First-principles data

1. TaNb3Pt4In3Ga [P-42m]: r2SCAN+rVV10 net moment 0.00 μB per atom
2. Li4MgGe2TeSe6 [Cc]: r2SCAN meta-GGA energy of formation -0.96 eV per atom
3. HfGe [Pnma]: r2SCAN meta-GGA bulk modulus 137 GPa
4. CuZn6AlSe8 [F-43m]: r2SCAN+rVV10 volume 22.2 Å³ per atom